First-principles data

Formula; Space group; System; Method; Remark; Lowest plasmon energy for the electric field along the most conductive direction or averaged over directions [eV]
NaIn2Ga; P4/mmm, no. 123; wavelength: 633, thickness: 10; PBEsol, for the best-conducting or the mean polarisation; -; 11.07
La5GaTe4; I4/m, no. 87; -; r2SCAN+rVV10, for the best-conducting or the mean polarisation; above a zero of ε1 at 0.83 eV that is too damped to count; 10.69
V13Re2; P-1; -; r2SCAN, for the best-conducting or the mean polarisation; above a zero of ε1 at 1.48 eV that is too damped to count; 10.68